Ca₄GeS₅, film, in (100) orientation,, about 9 Å thick, orientation given in the ordered crystal's axes, with cadmium in place of the outermost calcium
functional: BLYP
IP: 4.92 eV

IrNi₃Si₂ [Pmc2₁, no. 26], neutral Si monovacancy (V_Si) (next to 4 Ir and 5 Ni), 24-site supercell
functional: r²SCAN
average nearest-neighbor outward relaxation at the defect site: -0.033 Å
largest host-atom relaxation distance: 0.095 Å

B2 VRu, Y substitutional on vanadium (Y_V), 1 out of 16
functional: GGA-PBEsol
remark: doubtful
DOS near EF (about ±0.4 eV): 1.417 states/eV per atom

ordered Sc₃Te₀.₅Se₀.₅ [Amm2, no. 38]
functional: DFT-LDA
DOS near EF (about ±0.4 eV): 1.165 states/eV per atom

EuPd₃, film, in (111) orientation,, about 7 Å thick, with scandium in place of the outermost europium
functional: r²SCAN
vacuum work function: 4.59 eV

potassium germyl [P2₁/m, no. 11]
functional: PET-OMAD-S (machine-learned potential)
lowest zone-center optical phonon frequency (negative if imaginary): 58.03 cm⁻¹

Nb₄GaTe₆Se₂ [Imm2, no. 44], neutral Nb monovacancy (V_Nb) (next to 3 Nb, 1 Se and 5 Te), 26-site supercell
functional: HLE17
DOS near EF (about ±0.4 eV): 0.683 states/eV per atom

CsGaBr4 [Pnma], (100) surface, 12.2 Å film
functional: r2SCAN+D4
electron affinity: 3.00 eV

CuAg₃TiTe₄ [I222, no. 23]
functional: r²SCAN
median optical excitation energy: 3.112 eV
energy of mixing ΔE_mix (reference states: Cu₄TiTe₄ and Ag₄TiTe₄, both in space group I-42m): -12.03 meV/atom

Hf₂MoSi₂ [P4/mbm, no. 127]
functional: GGA-PBEsol
DOS near EF (about ±0.2 eV): 0.316 states/eV per atom

ScHfZr₆ [Amm2, no. 38], neutral Sc interstitial (Scᵢ), 32 atoms per supercell, pure elements as reference
functional: r2SCAN+SOC
remark: doubtful: it includes the strain energy of another functional's geometry
energy of formation: 2.93 eV

(100)-oriented Y₂PdGe₂ surface [P4/mbm, no. 127], 6.8 Å thick layer
functional: PET-MAD-S 1.6 (machine-learned potential)
γ_surf: 1.33 J m-2

ordered Mg₃Ga₀.₅Al₀.₅ [P4/mmm, no. 123], Pb substitutional on Al (Pb_Al), 1 out of 4
functional: HSE
ΔE_sub: -0.36 eV

CuCd₆InO₈ [P-42m, no. 111], neutral Cd monovacancy (V_Cd) (site 3 of 3), 32-site supercell
functional: r²SCAN
DOS near EF (about ±0.4 eV): 0.138 states/eV per atom
spin polarisation in the vicinity of the Fermi level: -68.89 %
total spin moment per cell: 2.138 μ_B
highest spin magnetic moment among all atomic sites: 0.648 μ_B

InBi₂Te₄ [R-3m, no. 166], neutral Te monovacancy (V_Te) (3-fold site), 28-site supercell
functional: MS-B86bl
DOS near EF (about ±0.4 eV): 0.330 states/eV per atom

(11-20)-oriented magnesium oxide surface [P6₃mc, no. 186], 8.1 Å thick layer
functional: TM
electron affinity: 2.63 eV
experiment: MgO (rocksalt, Fm-3m): electron affinity = 0.85 eV (300 K)